{"formula": "Si3H8* → SiH3SiHSiH3* + H* over RuSi(110) in the CsCl structure type, Ru/Si-terminated, carrying 3.1 PF3/nm²", "case": "0.97 nm² of surface per periodic cell", "xc": "harmonic transition-state theory on rev-vdW-DF2", "remark": "this method missed its lab check on clean surfaces' barriers", "log10 of the reaction probability per collision from the gas (300 °C, if the layer doesn't block it)": 0.0}
{"formula": "As1 Ga1", "case": "Ga monovacancy next to substitutional Si on the As site, charge -1, spin 1/2, about Cs symmetry, nucleus: Ga with 4 As at 2.45 to 2.48 Å, 6.04 Å from the atom with the most spin, mean of 2 alike", "xc": "HSE06", "remark": "this charge is never the stable one", "net spin on the atom (in its Voronoi cell) [electrons]": 0.016, "net s spin on the atom (in its PAW sphere) [electrons]": 0.004, "net p spin on the atom (in its PAW sphere) [electrons]": 0.010, "net d spin on the atom (in its PAW sphere) [electrons]": 0.001}
{"formula": "hydroxylated (-111) surface of monoclinic HfO2 with 2.3 terminal and 2.3 bridging OH groups per nm²", "case": "W atom (bonded to 6 Cl, and to O of the surface) of intact adsorbed WCl6, θ = 0.76 nm⁻²", "xc": "r2SCAN+rVV10", "remark": "at best metastable, as a reacted form is lower; a bond of the surface opens", "shortest bond length W-Cl [Å]": 2.29, "longest bond length W-Cl [Å]": 2.58, "bond length W-O (to the surface) [Å]": 1.85, "height above the adsorbate-free surface's top heavy atom [Å]": 1.2}
{"formula": "amorphous oxide of In and Ga in the atomic ratio 1:5", "case": "Ga atom (bonded to 4 O; to 5 O without the defect; 2.30 Å from the defect) at an O vacancy (charge 0; the missing O was bonded to 3 Ga; nearest metals Ga at 1.5 Å, Ga at 1.6 Å, Ga at 2.3 Å, In at 3.5 Å and Ga at 3.7 Å)", "xc": "HSE06 on r2SCAN geometries", "remark": "such values missed their lab check; a learned potential made the glass", "quadrupole coupling C_Q of ⁷¹Ga [MHz]": 24.5}